Computed values

formula  method  remark  stacking fault energy [J/m²]
superlattice extrinsic stacking fault on (1 1 1) with displacement vector 1/3[-1 -1 2] on each of two planes in L12 Al3Sc  PBEsol  not checked against measurements  0.157